Calculated properties

half-Heusler YNiBi [F4̄3m], under biaxial strain of +2% in the (001) plane, other dimensions fixed | optB88-vdW | computed band gap E_g: 0.16 eV
Pb5SSe2Te2 [R-3m], R-3m order with 29% unlike pairs | HSE | computed band gap E_g: 0.88 eV
Zn₅CdSiO₈ [Immm] | HSE | computed band gap E_g: 2.43 eV
Ag₂GeSSe₂ [Cmc2₁] | r²SCAN | computed band gap E_g: 0.45 eV
BaSrRhH₅ [Imm2], under uniaxial strain of +2.4% in the [100] direction | DD-PBE0 | computed band gap E_g: 0.91 eV
SrMg₆Al₂ [P4/mmm], (001) in-plane biaxial strain of -0.75% | GGA-PBEsol | computed band gap E_g: 0.00 eV
Ca₂PbBr₆ [P3̄1m] | LDA | computed band gap E_g: 3.46 eV
Cr2Hf2C3 [R3m] | GGA-PBEsol | computed band gap E_g: 0.00 eV